Calculated properties

## an O vacancy with added 2 H near the interface of Al2O3 on GaN(0001), 1.1 Å into the amorphous Al2O3 from interface 1, the Ga face, (0001), of GaN against Al2O3
r2SCAN results
remark: one site in one model; this method missed its lab check
bond length O-H (q = +2): 0.973 Å
O-H stretch harmonic vibrational frequency in the +2 charge state: 3657 cm-1
anharmonic ν(O-H), q = +2: 3486 cm-1
harmonic ν(O-D) at q = +2: 2662 cm-1
ν_anh(O-D), charge +2: 2571 cm-1